Cs3NaNp3S8 (R-3m)
functional: r2SCAN+rVV10
mean Bader atomic volume of cesium: 37.3 Å3
mean Bader atomic volume of sodium: 9.1 Å3
mean Bader atomic volume of neptunium: 19.4 Å3
mean Bader atomic volume of sulfur: 33.1 Å3

Co$_{2}$Ir$_{3}$ (R$\bar{3}$m)
functional: r2SCAN meta-GGA
mean Bader atomic volume of cobalt: 10.2 Å3
mean Bader atomic volume of iridium: 15.0 Å3

orthorhombic SnPdAgSe4 (Imma, No. 74)
functional: r2SCAN meta-GGA
mean Bader atomic volume of silver: 23.8 Å3
mean Bader atomic volume of palladium: 16.6 Å3
mean Bader atomic volume of tin: 17.4 Å3
mean Bader atomic volume of selenium: 27.5 Å3

C4H14Br2N2NiO6 (P21/c)
functional: r2SCAN+U+rVV10
mean Bader atomic volume of nitrogen: 12.6 Å3
mean Bader atomic volume of hydrogen: 3.3 Å3
mean Bader atomic volume of nickel: 8.9 Å3
mean Bader atomic volume of carbon: 6.5 Å3
mean Bader atomic volume of oxygen: 15.6 Å3
mean Bader atomic volume of bromine: 38.9 Å3